According to SevenNet-l3i5 (machine-learned potential), InPt2S3 in P-3m1, #164 has a C44 of 13.97 GPa and an isotropic Poisson ratio (VRH) of 0.324.
At the EAM (force field) level, Co2Zr3Mg in P4/mmm, #123 shows a C44 of 63.15 GPa, an isotropic Poisson ratio (VRH) of 0.343, a longitudinal sound velocity vl (polycrystalline) of 5.112 km s⁻¹, a transverse wave speed cT in a polycrystalline solid of 2.498 km s⁻¹ and a Debye temperature from elastic wave velocities of 318.2 K.
At the PET-OMat-S (machine-learned potential) level, PdV2 in P4/nmm, #129 shows a C44 of 48.01 GPa, an isotropic Poisson ratio (VRH) of 0.382, a longitudinal sound velocity vl (polycrystalline) of 5.332 km s⁻¹, a transverse wave speed cT in a polycrystalline solid of 2.333 km s⁻¹ and a Debye temperature from elastic wave velocities of 324.8 K.
According to SevenNet-0 (machine-learned potential), Ni2PtFe3 in P4/mmm, #123 has a C44 of 62.64 GPa, an isotropic Poisson ratio (VRH) of 0.369, a longitudinal sound velocity vl (polycrystalline) of 4.933 km s⁻¹, a transverse wave speed cT in a polycrystalline solid of 2.247 km s⁻¹ and a Debye temperature from elastic wave velocities of 327.2 K.
According to PET-OMat-S (machine-learned potential), Al3In3NP5 in P3m1, #156 has a C44 of 34.23 GPa, an isotropic Poisson ratio (VRH) of 0.280 and an empirical-model Hv of 5.918 GPa.
According to PET-OMAD-S (machine-learned potential), ZnAu2Y3 in P4/mmm, #123 has a C44 of 39.45 GPa, an isotropic Poisson ratio (VRH) of 0.310, a longitudinal sound velocity vl (polycrystalline) of 3.667 km s⁻¹, a transverse wave speed cT in a polycrystalline solid of 1.925 km s⁻¹ and a Debye temperature from elastic wave velocities of 228.1 K.
According to MACE-MPA-0 (machine-learned potential), Co2KSe2 in I4/mmm, #139 has a C44 of 13.85 GPa, an isotropic Poisson ratio (VRH) of 0.289, a longitudinal sound velocity vl (polycrystalline) of 3.474 km s⁻¹, a transverse wave speed cT in a polycrystalline solid of 1.892 km s⁻¹ and a Debye temperature from elastic wave velocities of 229.8 K.
At the SevenNet-l3i5 (machine-learned potential) level, AlSiS3 in P-31m, #162 shows a C44 of 31.37 GPa, an ω_max(Γ) of the simulation cell of 530.0 cm⁻¹, an isotropic Poisson ratio (VRH) of 0.238, a longitudinal sound velocity vl (polycrystalline) of 6.635 km s⁻¹, a transverse wave speed cT in a polycrystalline solid of 3.889 km s⁻¹ and a Debye temperature from elastic wave velocities of 476.4 K.